Computed values

formula & space group & method & result \\
\hline
Ta5VMn4 & P4/mmm & DFT-r2SCAN & tantalum 5d density of states at the Fermi energy per eV per tantalum atom 0.22; vanadium 3d density of states at the Fermi energy per eV per vanadium atom 1.06; manganese 3d density of states at the Fermi energy per eV per manganese atom 0.30 \\
tetragonal Hf$_{4}$Ir$_{3}$Cu & I4/mmm & DFT-r2SCAN & hafnium 5d density of states at the Fermi energy per eV per hafnium atom 0.52; iridium 5d density of states at the Fermi energy per eV per iridium atom 0.47; copper 3d density of states at the Fermi energy per eV per copper atom 0.043 \\
rhombohedral Ti$_{2}$In$_{2}$C & R-3m & DFT-r2SCAN & titanium 3d density of states at the Fermi energy per eV per titanium atom 0.66; indium 5s density of states at the Fermi energy per eV per indium atom 0.043; indium 5p density of states at the Fermi energy per eV per indium atom 0.27; carbon 2p density of states at the Fermi energy per eV per carbon atom 0.039 \\
orthorhombic CePdGe & Pnma & DFT-r2SCAN & cerium 5d density of states at the Fermi energy per eV per cerium atom 0.23; cerium 4f density of states at the Fermi energy per eV per cerium atom 1.54; palladium 4d density of states at the Fermi energy per eV per palladium atom 0.11; germanium 4s density of states at the Fermi energy per eV per germanium atom 0.009; germanium 4p density of states at the Fermi energy per eV per germanium atom 0.22 \\
monoclinic La$_{8}$GaAl$_{2}$ & C2/m & DFT-r2SCAN & lanthanum 5d density of states at the Fermi energy per eV per lanthanum atom 0.97; lanthanum 4f density of states at the Fermi energy per eV per lanthanum atom 0.10; gallium 4s density of states at the Fermi energy per eV per gallium atom 0.028; gallium 4p density of states at the Fermi energy per eV per gallium atom 0.32; aluminum 3p density of states at the Fermi energy per eV per aluminum atom 0.26 \\
orthorhombic Y$_{3}$Mg$_{2}$RhIr$_{2}$Zn & Amm2 & DFT-r2SCAN & yttrium 4d density of states at the Fermi energy per eV per yttrium atom 0.62; rhodium 4d density of states at the Fermi energy per eV per rhodium atom 0.25; iridium 5d density of states at the Fermi energy per eV per iridium atom 0.32; zinc 3d density of states at the Fermi energy per eV per zinc atom 0.009 \\
cubic TiWMnFe & F-43m & DFT-r2SCAN & titanium 3d density of states at the Fermi energy per eV per titanium atom 0.54; tungsten 5d density of states at the Fermi energy per eV per tungsten atom 0.45; manganese 3d density of states at the Fermi energy per eV per manganese atom 0.42; iron 3d density of states at the Fermi energy per eV per iron atom 0.58 \\
monoclinic LaIrAuSn$_{2}$ & P2$_{1}$/m & DFT-r2SCAN & lanthanum 5d density of states at the Fermi energy per eV per lanthanum atom 0.70; lanthanum 4f density of states at the Fermi energy per eV per lanthanum atom 0.11; iridium 5d density of states at the Fermi energy per eV per iridium atom 0.48; gold 5d density of states at the Fermi energy per eV per gold atom 0.094; tin 5s density of states at the Fermi energy per eV per tin atom 0.034; tin 5p density of states at the Fermi energy per eV per tin atom 0.39 \\
monoclinic Cr$_{3}$PtP$_{4}$ & Pm & DFT-r2SCAN & chromium 3d density of states at the Fermi energy per eV per chromium atom 0.67; platinum 5d density of states at the Fermi energy per eV per platinum atom 0.32; phosphorus 3p density of states at the Fermi energy per eV per phosphorus atom 0.16 \\
monoclinic Ti$_{2}$RuS$_{4}$ & C2/m & DFT-r2SCAN & titanium 3d density of states at the Fermi energy per eV per titanium atom 1.12; ruthenium 4d density of states at the Fermi energy per eV per ruthenium atom 0.79; sulfur 3p density of states at the Fermi energy per eV per sulfur atom 0.13 \\
Pd8Pt2Bi & C2/m & DFT-r2SCAN & palladium 4d density of states at the Fermi energy per eV per palladium atom 0.98; platinum 5d density of states at the Fermi energy per eV per platinum atom 1.64; bismuth 6s density of states at the Fermi energy per eV per bismuth atom 0.11; bismuth 6p density of states at the Fermi energy per eV per bismuth atom 0.25 \\
orthorhombic CsOsTaO$_{6}$ & Imma & DFT-r2SCAN & osmium 5d density of states at the Fermi energy per eV per osmium atom 1.92; tantalum 5d density of states at the Fermi energy per eV per tantalum atom 0.13; oxygen 2p density of states at the Fermi energy per eV per oxygen atom 0.37 \\